First-principles data

DFT-r2SCAN gives a Ga atom (bonded to 5 O; 3.88 Å from the defect) at interstitial H (charge -1; as H on metal; nearest metals Ga at 1.5 Å, In at 3.0 Å, Ga at 3.2 Å, Ga at 3.4 Å and Ga at 3.5 Å) in low-density amorphous structure of InGaZnO4 at 4.75 grams per cubic centimetre (remark: such values missed their lab check; a learned potential made the glass; usually not the lowest form at this charge) a ⁷¹Ga NMR quadrupolar coupling parameter C_Q of -18.5 MHz and an electric field gradient asymmetry parameter of 0.46.

DFT (LDA) predicts that wurtzite Al0.75Sc0.25N containing 8.33 at.% lanthanum relative to total cations ((0001) film with ε_xx = ε_yy = +3% in the film plane, one Al32Sc12La4N48 SQS supercell, all dipoles reversed together via the layered hexagonal structure) (remark: not checked against measurements) has a polarisation switching barrier of 136.4 meV per formula unit, an end-point energy difference of the switching path (final minus initial) at fixed dopant arrangement of 26.1 meV per formula unit and a P_sp (half the switching charge along c) of 89.3 μC cm⁻².

LAK on r²SCAN geometries predicts that an O atom (bonded to 3 Ga at 1.84 to 1.87 Å) in amorphous Ga2O3 (defect-free quenched configuration #4) (remark: such values missed their lab check; a learned potential made the glass) has a ¹⁷O quadrupole coupling constant (C_Q) of 5.41 MHz.

DFT-r2SCAN predicts that Ga on Si's site next to In on Si's site in diamond cubic Si (Fd-3m) (charge 0) (remark: such values missed their lab check; one k-point can split like atoms by about 0.3 eV; the frozen core may make Si's shifts 10 to 20% too large) has an initial-state Si 2p core-level binding energy shift relative to the pristine crystal for an atom 5.0 Å from the defect center of 0.05 eV.

transition-state theory on rev-vdW-DF2//r²SCAN+rVV10 gives the reaction Mo(C6H6)2 → C12H11Mo* + H* (by C-H scission) on bare tungsten(110) (supercell area 1.13 nm², p_gas = 10 Pa) (remark: this method missed its lab check on sticking probabilities; crowded by its periodic images) a log10 of the rate constant of the reverse reaction in s⁻¹ at 250 °C of 2.3.

a collision-limit estimate on PBE0-D3(BJ) predicts that the gas-phase reaction GaH2(NHtBu) → GaH2 + NHtBu (remark: not checked against measurements) has an upper limit of log10 k∞ (k∞ in s⁻¹) at 200 °C of -19.7, an upper limit of log10 k∞ (k∞ in s⁻¹) at 300 °C of -12.9 and an upper limit of log10 k∞ (k∞ in s⁻¹) at 400 °C of -8.2.

RPBE//r²SCAN+rVV10 gives the reaction HF(g) → F(surface) + 1/2 H2(g) on molybdenum (110) surface, bare before adsorption, with 4.8 × 10¹⁴ F atoms/cm² adsorbed (A = 0.84 nm² per surface cell) (remark: r2SCAN+rVV10 missed its lab check) an avg. reaction energy, zero to current coverage of -0.98 eV.

HSE06 on r²SCAN geometries predicts that an O atom (neighbours Ga at 1.88 Å (which has 4 O), Zn at 1.95 Å (4 O), Zn at 2.07 Å (4 O), Zn at 2.26 Å (5 O); H at 2.26 Å; 2.26 Å from the defect) at interstitial H (charge 0; as H on metal; nearest metals Zn at 1.8 Å, Ga at 2.6 Å, Ga at 2.7 Å, Ga at 2.9 Å and Zn at 3.1 Å) in amorphous In-Ga-Zn-O (In:Ga:Zn = 2:3:1) (remark: a learned potential made the glass; this form is never the stable one in HSE06) has an atomic s spin population ρ_s in the PAW sphere of 0.007 electrons and a p-projected spin density integrated over the atomic PAW sphere of 0.117 electrons.

transition-state theory on r²SCAN+rVV10 gives the reaction OctSH → C8H17S* + H* (by S-H scission, opening one of the surface's Si-O bonds; OctSH = 1-octanethiol) on methylated a-SiO2 (SiOCH model) with 2.8 Si-CH3 and 1.4 OH per nm² (supercell area 2.90 nm², p_gas = 10 Pa) (remark: this method missed its lab check on sticking probabilities; one patch of a glass that a learned potential made; the product can fall back, so it assumes a further step that takes 1 s; the slab may have a lower form) a log10 of net reaction events per site per second at 150 °C, disregarding competing reactions of -10.1, a log10 of net reaction events per site per second at 250 °C, disregarding competing reactions of -11.1, a log10 of net reaction events per site per second at 350 °C, disregarding competing reactions of -11.8 and a log10 of net reaction events per site per second at 450 °C, disregarding competing reactions of -12.3.

DFT-r2SCAN predicts that Mn_Ni at the NiAl(110)/α-quartz SiO2(0001) coincidence interface with O-terminated SiO2 (interfacial solute density of one atom per 1.74 nm², 15:8 surface cells in coincidence at 30°, SiO2 side strained by 2.9% and 0.8%) (remark: not checked against measurements; an idealized interface, with no sites tried inside the SiO2; the partner has distorted; the conductor would break within itself first; the fracture surfaces are metastable; the bare oxygen-rich face may have a lower form) has an E_FS^seg, bulk NiAl substitutional site to NiAl fracture surface (negative if bound) of -2.03 eV.

B3LYP-D4/C-PCM with no outer waters predicts that [Mn(C3H2O4)(H2O)4](aq) (octahedral, sextet, ligand bound by 2 carboxyl O; ligand, in any protonation state: malonate) has a Mn–O coordination distance for the bound carboxyl group of 2.115 angstrom, a min. Mn–water bond length of 2.249 angstrom and a longest Mn–water bond distance of 2.262 angstrom.

binary-encounter-Bethe (BEB) theory on Hartree-Fock orbitals with an ωB97M-V threshold gives gaseous CuH(acac) (name: (acetylacetonato)hydridocopper) (remark: not checked against measurements; Hartree-Fock's electronic state may differ from DFT's) an ionization rate constant K_iz for Maxwellian electrons at T_e = 2 eV of 3.7e-16 m³/s, an ionization rate constant K_iz for Maxwellian electrons at T_e = 3 eV of 2.8e-15 m³/s, an ionization rate constant K_iz for Maxwellian electrons at T_e = 5 eV of 1.8e-14 m³/s and an ionization rate constant K_iz for Maxwellian electrons at T_e = 10 eV of 9.7e-14 m³/s.

rev-vdW-DF2 predicts that AlFI2 adsorbate on Al3Ta(110), Al-terminated (remark: this method missed its lab check on binding energies) has a harmonic ΔG_ads at 200 °C, 10 Pa of -1.26 eV, a harmonic ΔG_ads at 300 °C, 10 Pa of -0.98 eV and a harmonic ΔG_ads at 400 °C, 10 Pa of -0.71 eV.

DFT-r2SCAN predicts that an O atom (bonded to 1 In and 3 Zn; 3.50 Å from the defect) at an O vacancy holding one H (charge -1; as H on metal; the missing O was bonded to 1 In, 1 Ga and 2 Zn; nearest metals Zn at 2.0 Å, Ga at 2.0 Å, In at 2.1 Å, Zn at 2.3 Å and Zn at 3.4 Å) in amorphous In-Ga-Zn-O (In:Ga:Zn = 1:1:2) (remark: not checked against measurements; a learned potential made the glass; it may ionize in a larger cell; metals trap two of the electrons, and in HSE06 such forms are almost never as stable as charge +1; without the cell's charged background, about 0.2 eV higher per unit of positive charge; with the core hole its sign may differ) has an initial-state O 1s binding energy relative to the average for oxygen in the defect-free film of 0.03 eV and an initial-state O 1s core-level binding energy shift relative to the same atom in the defect-free structure of 0.22 eV.

HSE06 + Boltzmann transport with a constant mean free path predicts that Zr2NiP (P21/m) (r2SCAN structure, axes b < a < c) (remark: the same calculation in r2SCAN missed its lab check; so anisotropic that a polycrystal's value can lie far from the mean) has a Hall carrier concentration n_H at 295 K (from the magnitude of the mean R_H) of 13.0 ×10²² cm⁻³ and a Hall mobility at 295 K normalized to a 1 nm mean free path of 0.224 cm² V⁻¹ s⁻¹.

transition-state theory on r²SCAN+rVV10 gives the reaction [CHO2]* + HfCl4 → Cl* + [CHO2]HfCl3* at a full inhibitor layer of HCOOH (bound by HCOOH + OH* → CHO2* + H2O; 6.7 per nm²), less one molecule per cell, on amorphous HfO2 with 6.7 OH/nm² (supercell area 1.19 nm², p_gas = 10 Pa) (remark: not checked against measurements; from a constrained structure, not a true saddle; in the adsorbed product the ligand only bridges to the surface; one patch of a glass that a learned potential made; other bonds change too; the product can fall back, so it assumes a further step that takes 1 s; with estimated vibrations) a log10 of net reaction events per site per second at 150 °C, disregarding competing reactions of -0.5, a log10 of net reaction events per site per second at 250 °C, disregarding competing reactions of -1.7 and a log10 of net reaction events per site per second at 350 °C, disregarding competing reactions of -3.6.

RPBE at r²SCAN's lattice predicts that a missing O atom next to the H interstitial in bixbyite In2O3 (charge +1, C1 symmetry, local vibrational mode: the 2nd highest of 3) (remark: the H fills the vacancy) has a harmonic wavenumber of 781 cm⁻¹.

r²SCAN on HSE06 geometries gives an O-on-N antisite next to a missing Si atom in sinoite (Si2N2O) (charge -2, spin 1/2, about C1 symmetry, nucleus: O with 2 Si at 1.63 to 1.67 Å, 2.63 Å from the atom with the most spin) an e²qQ/h for ¹⁷O of -5.76 MHz and a ∫(ρ↑ − ρ↓) dV over the atom's Voronoi cell of 0.009 electrons.

RPBE on r²SCAN geometries gives Al on Ni's site in amorphous Ni50Zr50 (mean over sites) (remark: not checked against measurements; a learned potential made the glass; only 2 sites gave a value) a substitution energy relative to bulk Al and bulk Ni of 0.44 eV.

DFT-HSE06 gives interstitial N in β-Si3N4 (P63/m) (charge -2, spin 1/2, about C1 symmetry, nucleus: N with 3 Si at 1.70 to 1.83 Å, 2.3 Å from the atom with the most spin) (remark: this charge is never the stable one) an a_iso(¹⁴N) of 6.45 MHz, a ¹⁴N anisotropic hyperfine constant b (A∥ = a + 2b) of 5.07 MHz, a ¹⁴N NQCC of -2.10 MHz, an asymmetry parameter η of 0.23, a ∫(ρ↑ − ρ↓) dV over the atom's Voronoi cell of 0.088 electrons and a s contribution to the site's PAW-sphere spin magnetisation of 0.003 electrons.

LAK on r²SCAN geometries predicts that an O atom (bonded to 2 In and 1 Zn; 2.90 Å from the defect) at interstitial H (charge -1; as H on metal; nearest metals Zn at 1.6 Å, In at 2.1 Å, In at 3.1 Å, In at 3.6 Å and Zn at 3.6 Å) in amorphous indium zinc oxide with an atomic In:Zn ratio of 2:1 (remark: such values missed their lab check; a learned potential made the glass; usually not the lowest form at this charge) has a ¹⁷O quadrupole coupling constant (C_Q) of 4.95 MHz.

HISS predicts that an Ga3≡N• dangling bond near the SiO2/GaN(1-100) interface (0.8 Å into the GaN from interface 1, total charge 0, reaction: N• + H2 → N-H + H) (remark: one path at one site in one model; not checked against measurements) has a forward activation energy of 0.17 eV.

HISS predicts that regular O atom near the a-SiO2/a-InGaZnO4 interface (model 2) (0.5 Å into the amorphous SiO2 from interface 2, total charge +1, reaction: O-H → H on another O, sought towards the channel's middle) (remark: one path at one site in one model; not checked against measurements) has a reverse reaction barrier of 0.13 eV.

RPBE ΔSCF on r²SCAN+rVV10 geometries gives a C atom (in C4H4S; bonded to H, C and S, and to Co of the surface) of reacted thiophene (rearranged) on clean (0001) surface of cobalt (at a coverage of 1.19/nm²) (remark: its lab check passed, but had no case like this; other products may be lower) a BE(C 1s) relative to the Fermi edge with single-line experimental calibration of 284.19 eV.